- Ti₃Rh₆Fe₂Ni (space group C2/m): PET-OMat-S (machine-learned potential) G_Hill 83.70 GPa, Hill-averaged Young's modulus 211.1 GPa, VRH Poisson's ratio 0.261, polycrystalline longitudinal elastic wave velocity vl 5.244 km s⁻¹, shear sound speed (polycrystalline) 2.981 km s⁻¹, Debye temperature derived from elastic moduli 412.5 K
- Ir₇Pb (space group Fm-3m): PET-OMAD-S (machine-learned potential) G_Hill 178.4 GPa, Hill-averaged Young's modulus 456.8 GPa, C11 524.3 GPa, C12 257.2 GPa, C44 216.6 GPa, VRH Poisson's ratio 0.280
- Na4NpO5 (space group I4/m): GGA-PBEsol G_Hill 34.19 GPa, Hill-averaged Young's modulus 83.60 GPa, C11 59.28 GPa, C12 27.75 GPa, C13 41.13 GPa, C33 174.5 GPa
- HgB₂C₈N₈ (space group P-3m1), lattice parameters set to ZnB₂C₈N₈ values: PET-MAD-S 1.6+D3(BJ) (machine-learned potential) G_Hill 5.40 GPa, Hill-averaged Young's modulus 14.97 GPa, C11 27.12 GPa, C12 14.84 GPa, C13 20.28 GPa, C33 43.64 GPa
- ScInAl₂N₄ (space group P4/mmm): GGA-PBEsol G_Hill 151.0 GPa, Hill-averaged Young's modulus 368.4 GPa, C11 363.7 GPa, C12 145.1 GPa, C13 145.0 GPa
- HgZn₄SSe₄ (space group I-4m2): PET-OMat-S (machine-learned potential) G_Hill 24.49 GPa, Hill-averaged Young's modulus 63.92 GPa, C11 92.03 GPa, C12 25.85 GPa, C13 44.93 GPa, C33 75.92 GPa
- CsInCdCl₆ (space group P312): r²SCAN G_Hill 6.26 GPa, Hill-averaged Young's modulus 16.75 GPa, C11 32.07 GPa, C12 16.52 GPa, C13 11.95 GPa
- IrCo₄Rh₂ (space group R3m): MACE-MPA-0 (machine-learned potential) G_Hill 127.3 GPa, Hill-averaged Young's modulus 326.4 GPa, C11 465.3 GPa, C12 173.9 GPa, C13 134.8 GPa, C33 429.3 GPa